Within r2SCAN, monoclinic Pd₈AsTe₂ (space group C2/m, No. 12) is found to have a states at Fermi level with spin-orbit coupling of 0.38 per eV per atom. Within r2SCAN, trigonal Mg₃IrCu₂ (space group P3̄m1, No. 164) is found to have a states at Fermi level with spin-orbit coupling of 0.29 per eV per atom and a cohesive energy with spin-orbit coupling of 3.40 eV/atom. orthorhombic Ta₂W (space group Cmcm, No. 63) was studied in r2SCAN, where its states at Fermi level with spin-orbit coupling equals 0.83 per eV per atom and its cohesive energy with spin-orbit coupling equals 7.62 eV/atom. orthorhombic Ba₂Au₆AlSi (space group Immm, No. 71) was studied in r2SCAN, where its states at Fermi level with spin-orbit coupling equals 0.31 per eV per atom.